1. β′-molybdenum trioxide: DD-r²SCANH with spin-orbit coupling calculated VBM–CBM gap 3.27 eV; vs measured: MoO3 (Pnma): optical gap = 3.05 eV (approximate)
2. Cs4Rb6K4Si4Te3F24 [R-3m, No. 166]: HSE06 hybrid DFT calculated VBM–CBM gap 2.95 eV
3. LiB6C [Amm2, No. 38]: HSE06 hybrid DFT calculated VBM–CBM gap 2.03 eV
4. Y2Mg3Ge3O12 [I41/acd, No. 142]: HSE06 hybrid DFT calculated VBM–CBM gap 5.31 eV
5. silver antimony sulfide [Pnma, No. 62]: HSE06 hybrid DFT calculated VBM–CBM gap 2.02 eV; vs measured: AgSbS2 (phase not stated): band gap = 1.73 eV
6. HgSn9Se18 [R-3m, No. 166]: r²SCAN+rVV10 calculated VBM–CBM gap 0.00 eV
7. AgInTeS [I212121, No. 24]: HSE06 hybrid DFT calculated VBM–CBM gap 1.20 eV
8. Ga4Al2O9 [C2/m, No. 12]: HSE06 hybrid DFT calculated VBM–CBM gap 4.62 eV
9. Hf2GeSeS4 [P3m1, No. 156]: HSE06 hybrid DFT calculated VBM–CBM gap 1.26 eV
10. NdAlO3 [R-3c]: r²SCAN+U (remark: 4f levels left out) calculated VBM–CBM gap 4.76 eV
11. Y3BiO6 [Ia-3, No. 206]: HSE06 with spin-orbit coupling calculated VBM–CBM gap 3.24 eV
12. YMo4Ge2 [Pnnm, No. 58]: DFT (PBEsol) calculated VBM–CBM gap 0.00 eV
13. cubic double perovskite barium zinc tungstate: HSE06 hybrid DFT calculated VBM–CBM gap 4.51 eV
14. calcium hexafluorosilicate [R-3, No. 148]: PBE0 calculated VBM–CBM gap 10.51 eV
15. Mg15AlTe8Se8 [Cm, No. 8]: HSEsol calculated VBM–CBM gap 1.39 eV
16. 2H-niobium ditelluride [P63/mmc, No. 194]: r²SCAN+rVV10 calculated VBM–CBM gap 0.00 eV; vs measured: NbTe2 (C2/m): band gap = 0 eV (a metal, no gap)
17. carbon [Immm, No. 71]: HSE06+D3 calculated VBM–CBM gap 1.40 eV; vs measured: C (phase not stated): band gap = 5.47 eV (indirect)
18. RbScSnO4 [Pm]: G0W0 with spin-orbit coupling calculated VBM–CBM gap 5.21 eV
19. Ba5Ag6C32 [P2/m, No. 10]: r2SCAN meta-GGA calculated VBM–CBM gap 0.00 eV
20. Cu11MnSiO4(PO4)3 [P1, No. 1]: r²SCANh calculated VBM–CBM gap 1.58 eV
21. BaCHF2 [P-3, No. 147]: HSE06 hybrid DFT calculated VBM–CBM gap 4.94 eV
22. ordered AlSb0.5As0.5 [I-42d, No. 122]: HSEsol calculated VBM–CBM gap 1.74 eV
23. PbMg4Zn14Sn3Te2O32 [C2, No. 5]: HSE06 hybrid DFT calculated VBM–CBM gap 2.82 eV
24. Na8Al6Si6O24S [P23, No. 195]: HSE06 hybrid DFT calculated VBM–CBM gap 4.28 eV